Compound	Symmetry	System	Functional	Remark	Result
MnFeNi2	C2/m, #12	ε_[100] = +2%, uniaxial	PBE	not the ground state	magnetic moment 1.4 Bohr magnetons per atom
GeSe (germanium selenide)	-	isolated sheet, both in-plane lattice constants changed by +1.5%	PBEsol	-	VBM depth below vacuum 4.5 eV
HgI2	-	sheet	LDA	doubtful	reciprocal of the direction-averaged inverse hole effective mass 0.817 m0
NbMoSe3Te	P3m1	-	SCAN	doubtful: it includes the strain energy of another functional's geometry	heat of formation -0.6 eV per atom
Ca2BiNbO6	Amm2	-	r²SCAN+rVV10	-	cell volume per atom 21 Å³ per atom
InBP2	R3m, #160	-3.6% (0001) biaxial strain, out-of-plane dimension fixed	PET-OMAD-S (machine-learned potential)	-	ΔE vs. the undeformed cell 26.46 meV atom⁻¹; average in-plane stress (σxx + σyy)/2 (tensile > 0) -6.985 GPa
W2SSe3	P3m1	-	GFN1-xTB (tight binding)	-	cell volume per atom 18 Å³ per atom
CuPt-ordered Ga2PAs	-	ε_[0001] = +0.8%, uniaxial	PBE	-	frequency of the lowest Γ-point optical mode (negative values denote imaginary frequencies) 70.14 cm^-1
Sc2GeSiO7	Cm, #8	(001) biaxial strain, ε = +3%	PBEsol	-	maximum first-shell bond length around germanium 1.757 Å; out-of-plane strain ε⊥ for the (001) orientation -3.091 %
AuCuSn2	P-3m1, #164	ε_[0001] = +3%, uniaxial	optB88-vdW	-	cell volume per atom 22 Å³ per atom
BaCaSn2O6	P4/mmm	-	SevenNet-l3i5 (machine-learned potential)	without LO-TO splitting	highest-frequency Γ mode without LO–TO splitting 752 cm^-1
Ca2SnPBr3	P4/mmm	+0.75% uniaxial strain along [100]	LDA	-	D(E) averaged from about 0.2 eV below to about 0.2 eV above EF 0.125 states/eV per atom